InRh2Y (Fm-3m), (110) slab
functional: r2SCAN meta-GGA
surface energy: 1.36 J m⁻²

PdSi64 (P-43m), (100) slab
functional: r2SCAN meta-GGA
remark: may be polar
surface energy: 1.53 J m⁻²

TlAgBi2Se4 (R-3m), (0001) surface
functional: r2SCAN+rVV10
surface energy: 0.35 J m⁻²

Bi3LuO6 (P2/c), (110) slab
functional: r2SCAN meta-GGA
surface energy: 0.54 J m⁻²

W3Ta2Si10 (C2/m), (510) slab
functional: r2SCAN meta-GGA
surface energy: 2.36 J m⁻²

Sn8Si4TeSe5S10 (P1), (10-2) slab
functional: r2SCAN+rVV10
surface energy: 0.21 J m⁻²

ordered Cd0.5Zn0.5O (P3m1), (11-20) slab
functional: r2SCAN meta-GGA
surface energy: 0.89 J m⁻²

PmCu2BS4 (P3121), (10-12) surface
functional: r2SCAN meta-GGA
surface energy: 0.62 J m⁻²

NbSc2B5 (Cmcm), (010) slab
functional: r2SCAN meta-GGA
surface energy: 3.10 J m⁻²

Al2Ru3Mo5 (P4/mmm), (105) slab
functional: r2SCAN meta-GGA
surface energy: 2.69 J m⁻²

AuMg2Ag3Ge2Te8 (P-4), (110) slab
functional: r2SCAN+rVV10
surface energy: 0.46 J m⁻²

ordered BiBr2.5Cl0.5 (Pm), (100) slab
functional: r2SCAN+rVV10
surface energy: 0.20 J m⁻²

VRu3 (Pm-3m), (221) surface
functional: GGA-PBEsol
surface energy: 2.88 J m⁻²

Ga2In6Sr3BaGe15 (R3), (3-1-21) slab
functional: r2SCAN meta-GGA
remark: may be polar
surface energy: 0.70 J m⁻²

AuSiAs (R3m), (01-12) slab
functional: r2SCAN meta-GGA
remark: may be polar
surface energy: 0.80 J m⁻²

InCo2P (Pmmn), (012) slab, spin polarization neglected
functional: GGA-PBEsol
surface energy: 1.61 J m⁻²

Sc2PbO2 (I4/mmm), (103) slab
functional: r2SCAN meta-GGA
surface energy: 0.83 J m⁻²

ThB12 (Fm-3m), (210) slab
functional: r2SCAN meta-GGA
surface energy: 2.88 J m⁻²

Rb2LiGaF6 (Fm-3m), (110) surface
functional: r2SCAN meta-GGA
surface energy: 0.45 J m⁻²

TaScN2 (P63/mmc), (0001) slab
functional: r2SCAN meta-GGA
surface energy: 3.19 J m⁻²

ordered ScGa0.5Al0.5 (Fm-3m), (311) slab
functional: r2SCAN+rVV10
surface energy: 1.63 J m⁻²

monoclinic FePO4, (012) slab
functional: r2SCAN+U
surface energy: 0.83 J m⁻²

Be2ClF7 (Cc), (010) slab
functional: r2SCAN+rVV10
surface energy: 0.47 J m⁻²

InSn4 (P6/mmm), (11-20) surface
functional: r2SCAN meta-GGA
surface energy: 0.42 J m⁻²